According to r2SCAN+U, Cr4Bi3YO12 [Pm, monoclinic] has an energy above the convex hull of 19 meV/atom, a ρ of 8.06 g cm⁻³ and an E_form (SOC) of -2.118 eV atom⁻¹.